With r2SCAN+rVV10, we obtain for a neutral Na vacancy in NaInP in C2/m (36-atom cell, from the pure elements) an E_f of 1.62 eV.
With r2SCAN+rVV10, we obtain for neutral Cl on the Br site (Cl_{Br}) (site 2 of 3) in Br3 Cl1 Os1 in Cc, monoclinic (30-atom supercell, referenced to the pure elements) an E_f of -0.23 eV.
Calculations on neutral Ga on the Cu site (Ga_{Cu}) in Cu1 Ga1 Pd6 in P4/mmm, tetragonal (32-atom supercell, referenced to the pure elements) with r2SCAN+rVV10 yield an E_f of -1.48 eV.
Calculations on a neutral missing Sb atom (v_{Sb}) in Al1 As2 In3 Sb2 in Amm2, orthorhombic (32-atom supercell, referenced to the pure elements) with r2SCAN yield an E_f of 2.52 eV.
Calculations on a neutral Ga vacancy (site 2 of 4) in Sr3Ga8 in P-1 (44-atom cell, Ga-rich) with PET-OMat-S (machine-learned potential) yield an E_f of 1.55 eV.
Calculations on a neutral N interstitial (N_{i}) in Co8 Mo1 in I4/mmm, tetragonal (Co-rich limit, 27-atom supercell) with MACE-MPA-0 (machine-learned potential) yield an E_f of 0.33 eV.
With MS0, we obtain for a neutral missing Te atom (v_{Te}) (site 3 of 6) in Hf1 Pt1 Te6 Zr1 in P3m1, trigonal (36-atom supercell, referenced to the pure elements) (remark: doubtful: it includes the strain energy of another functional's geometry) an E_f of 2.93 eV.
With r2SCAN, we obtain for a neutral Se-on-Hg antisite (site 1 of 4) in MgHg4SeTe4 in Imm2 (30-atom cell, from the pure elements) an E_f of 1.48 eV.
Calculations on a neutral missing O atom (v_{O}) (next to 2 Ga and 1 Ge) in Ga2 Ge1 O8 Sc2 in C2/m, monoclinic (26-atom supercell, referenced to the pure elements) with MACE-MPA-0 (machine-learned potential) yield an E_f of 5.20 eV.
With HSE06, we obtain for a neutral missing S atom (v_{S}) (site 2 of 4) in In1 Nb6 S8 in P3, trigonal (30-atom supercell, referenced to the pure elements) (remark: doubtful: it includes the strain energy of another functional's geometry) an E_f of 3.46 eV.
Calculations on a neutral missing N atom (v_{N}) (site 2 of 2) in In1 N2 Sc1 in Pmc21, orthorhombic (32-atom supercell, referenced to the pure elements) with PBEsol yield an E_f of 2.39 eV.
With r2SCAN+D3(BJ), we obtain for a neutral missing O atom (v_{O}) (site 1 of 3) in K2 Nb1 O6 Ta1 in Imm2, orthorhombic (30-atom supercell, referenced to the pure elements) (remark: doubtful: it includes the strain energy of another functional's geometry) an E_f of 6.04 eV.
With MACE-MPA-0 (machine-learned potential), we obtain for neutral Ru on the W site (Ru_{W}) in Mo2 Ru5 W1 in Fmm2, orthorhombic (32-atom supercell, referenced to the pure elements) an E_f of 0.12 eV.
Calculations on a neutral missing S atom (v_{S}) (site 1 of 2) in orthorhombic BaCu2S2 (40-atom supercell, referenced to the pure elements) with PBEsol yield an E_f of 3.50 eV.
With r2SCAN+D4, we obtain for neutral Si on the Li site (Si_{Li}) in Ba1 Li2 Si1 Te4 in I-42m, tetragonal (32-atom supercell, referenced to the pure elements) an E_f of 4.07 eV.
Calculations on a neutral missing Se atom (v_{Se}) (site 1 of 3) in Ga4 Se3 Te1 in Pmn21, orthorhombic (32-atom supercell, referenced to the pure elements) with HSE06+D3(BJ) (remark: doubtful: it includes the strain energy of another functional's geometry) yield an E_f of 3.71 eV.
With PBEsol, we obtain for a neutral missing Os atom (v_{Os}) in Cs2OsCl6 (caesium hexachloroosmate) in Fm-3m, cubic (36-atom supercell, referenced to the pure elements) an E_f of 4.75 eV.
Calculations on neutral Ru on the Zr site (Ru_{Zr}) (11-fold site) in Ru1 Si1 Zr1 in Cc, monoclinic (36-atom supercell, referenced to the pure elements) with optB88-vdW (remark: doubtful: it includes the strain energy of another functional's geometry) yield an E_f of 2.01 eV.
With TM, we obtain for a neutral missing S atom (v_{S}) (site 3 of 3) in S3 Se1 Sn1 Zr1 in Cm, monoclinic (36-atom supercell, referenced to the pure elements) (remark: doubtful: it includes the strain energy of another functional's geometry) an E_f of 1.44 eV.
Calculations on a neutral missing N atom (v_{N}) in anti-ReO3-type sodium nitride (N-rich limit, 32-atom supercell) with PBEsol yield an E_f of -0.37 eV.
Calculations on neutral Hg on the Cd site (Hg_{Cd}) (site 1 of 3) in Cd3 Hg4 Mg1 Te8 in Pmm2, orthorhombic (32-atom supercell, referenced to the pure elements) with HSE06 (remark: doubtful: it includes the strain energy of another functional's geometry) yield an E_f of 0.65 eV.
Calculations on neutral Ti on the Si site (Ti_{Si}) (next to 5 Si, 1 Ti, 3 W and 1 Zr) in Si8 Ti1 W2 Zr1 in C222, orthorhombic (24-atom supercell, referenced to the pure elements) with OFR2 (remark: doubtful: it includes the strain energy of another functional's geometry) yield an E_f of 0.47 eV.
Calculations on a neutral missing In atom (v_{In}) (site 6 of 7) in Al1 As2 In7 P6 in R3m, rhombohedral (48-atom supercell, referenced to the pure elements) with r2SCAN yield an E_f of 3.54 eV.
Calculations on a neutral B vacancy in CaB2NbO6 in R-3 (40-atom cell, from the pure elements) with PBEsol yield an E_f of -0.56 eV.